Simulation summary

Calculations on substitutional cerium on the lithium site in LiNbO3-type lithium metatantalate with DD-RSH-CAM yield a nearest-neighbour Ce–O distance, charge state +3 of 2.13 Å, an off-centre displacement of the Ce atom at charge +3 of 0.43 Å, a nearest-neighbour Ce–O distance, charge state +2 of 2.24 Å, an off-centre displacement of the Ce atom at charge +2 of 0.49 Å, a nearest-neighbour Ce–O distance, charge state +1 of 2.24 Å and an off-centre displacement of the Ce atom at charge +1 of 0.54 Å.

Calculations on Ce on Zr's site in PbZrO3 in Pbam with DD-RSH-CAM (remark: this charge state isn't settled) yield a nearest-neighbour Ce–O distance, charge state -3 of 2.25 Å and an off-centre displacement of the Ce atom at charge -3 of 0.24 Å.